Simulation summary

## B2 ruthenium aluminide, (1 1 0) surface, film thickness 4.2 Å
PBEsol results
remark: doubtful: it includes the strain energy of another functional's geometry
surface energy γ: 2.6 J m⁻²

## Fe3Ge in No. 221, (1 1 1) surface, film thickness 8.3 Å
MACE-MPA-0 (machine-learned potential) results
surface energy γ: 1.6 J m⁻²

## WGe2 (tungsten digermanide) in No. 139, (0 0 1) surface, film thickness 16.4 Å
r2SCAN results
remark: doubtful: it includes the strain energy of another functional's geometry
surface energy γ: 1.7 J m⁻²

## ordered NiGe0.5Si0.5 in No. 31, (1 0 0) surface, film thickness 10.2 Å
WC results
remark: doubtful: it includes the strain energy of another functional's geometry
surface energy γ: 1.8 J m⁻²

## MoPH in No. 187, (11-20) surface, film thickness 9.1 Å
PBE results
surface energy γ: 1.6 J m⁻²

## Cu2Co in No. 139, (1 0 0) surface, film thickness 4.9 Å
PBE results
surface energy γ: 2.2 J m⁻²

## MnSiSb2 in No. 156, (11-20) surface, film thickness 5.9 Å
MACE-MPA-0 (machine-learned potential) results
surface energy γ: 0.2 J m⁻²

## ordered Cd0.5Zn0.5S in No. 156, (11-20) surface, film thickness 3.9 Å
PBEsol results
surface energy γ: 0.3 J m⁻²

## Au4Ag in Immm, (001) surface, 22.1 Å film
EAM (force field) results
surface energy γ: 1.2 J m⁻²

## monoclinic hafnium oxide in No. 14, (0 1 0) surface, film thickness 7.8 Å
SevenNet-0+D3(BJ) (machine-learned potential) results
surface energy γ: 2.8 J m⁻²

## CaCd2P2 in P-3m1, (11-20) surface, 8.5 Å film
LAK results
remark: doubtful: it includes the strain energy of another functional's geometry
surface energy γ: 0.8 J m⁻²

## Al3PAs2 in No. 119, (1 0 0) surface, film thickness 4.0 Å
PBE+D3 results
remark: doubtful: it includes the strain energy of another functional's geometry
surface energy γ: 0.8 J m⁻²

## β-AuSe in C2/m, (010) surface, 7.5 Å film
PET-OMAD-S (machine-learned potential) results
surface energy γ: 0.8 J m⁻²

## ordered Sc0.5Al0.5N in No. 156, (11-20) surface, film thickness 10.0 Å
SevenNet-0 (machine-learned potential) results
surface energy γ: 1.1 J m⁻²

## Nb2Ta2TiN5 in No. 12, (1 0 0) surface, film thickness 3.5 Å
PBE results
remark: doubtful: it includes the strain energy of another functional's geometry
surface energy γ: 1.7 J m⁻²

## Pd3Ti2 in No. 63, (0 0 1) surface, film thickness 6.8 Å
MEAM (force field) results
surface energy γ: 2.2 J m⁻²